r2SCAN+rVV10 predicts that monoclinic CrZr2AsSe4 in C2/m, No. 12 has a cell volume per atom of 22.8 Å³ per atom.
r2SCAN predicts that tetragonal WAlSi2 in P42/mnm, No. 136 has a cell volume per atom of 17.6 Å³ per atom.
r2SCAN predicts that hexagonal LiFe3Ni3SiP3 in P-6m2, No. 187 has a cell volume per atom of 11.7 Å³ per atom.
r2SCAN predicts that orthorhombic Mn3IrAl2 in Amm2, No. 38 has a cell volume per atom of 14.0 Å³ per atom.